DFT results

Compound  Space group  Functional  Remark  Result  observed
ordered ZnSn0.5Ge0.5N2  Pmn2_1, No. 31  HSE  -  theoretical minimum direct band gap 1.98 eV; theoretical fundamental gap including spin–orbit effects 1.98 eV; theoretical density 6.36 g/cm³; energy relative to competing phases 25 meV/atom  -
CCeFe2Ge  Cmcm, No. 63  r²SCAN  -  smallest unscreened plasma frequency for any polarisation direction 0.46 eV; highest Drude plasma frequency along any direction 0.78 eV; plasma frequency for light polarized along a 0.78 eV; ωp (E ∥ b) 0.46 eV; unscreened plasma frequency along c 0.68 eV; root mean square Fermi velocity 1.44 10⁵ m/s  -
BeCaO5Pr2  Pna2_1, No. 33  DD-RSH-CAM  4f levels left out  theoretical E_gap 6.71 eV  -
MgPRu2(010) surface  Cmcm, No. 63  r²SCAN  -  vacuum work function 3.23 eV  -
Ba3Lu2O6  Cmce, No. 64  HSE  -  theoretical E_gap 3.91 eV  -
Cu2Ga2TeSe3  C2  r²SCAN's bands fitted to HSE06's (with spin-orbit coupling)  -  HSE06 band gap of the underlying bands, including spin–orbit coupling 1.24 eV  -
spinel CdFe2O4  Fd-3m, No. 227  r²SCAN  -  E_form -1.52 eV atom⁻¹  formation enthalpy = -1069.8 kJ/mol, or -1.584 eV/atom
Mg3Ga2Se6  R3  r²SCAN+U  -  magnetic moment 0.00 μB/atom  -